Simulation summary

When the Al_Si substitutional defect at the (110) twin boundary in MnP-type NiSi (solute on the most highly compressed Si site, 0.68 nm² of boundary per solute atom) is calculated with r²SCAN (remark: not checked against measurements), the impurity segregation energy with respect to a substitutional lattice site in bulk NiSi (negative if bound) is -0.33 eV.